DFT results

[r²SCAN] CdZn5MgTe7 (space group #8): lowest optical phonon at the zone centre (negative if imaginary) = 29.07 cm⁻¹